DFT results

When orthorhombic PtPd2Nb2 (#71) is calculated with DFT (r2SCAN), the formation energy per atom is -0.52 eV/atom.

We ran DFT (r2SCAN) on orthorhombic Cu4Pd3Mn (#71) and found that its formation energy per atom is -0.22 eV/atom.